Formula & Symmetry & Case & Functional & Remark & Nearest-neighbor C-Mg distance (charge state 0) [Å] & C dopant offset from the lattice site at q = 0 [Å] & Nearest-neighbor C-Mg distance (charge state -1) [Å] & C dopant offset from the lattice site at q = -1 [Å] & Nearest-neighbor C-Mg distance (charge state -2) [Å] & C dopant offset from the lattice site at q = -2 [Å] \\
\hline
CdMg$_3$Te$_4$ & P$\bar{4}$3m, #215 & $\mathrm{C_{Te}}$, an ordered alloy & DD-RSH-CAM & this charge state isn't settled & 2.30 & 0.05 & 2.17 & 0.05 & 2.08 & 0.14 \\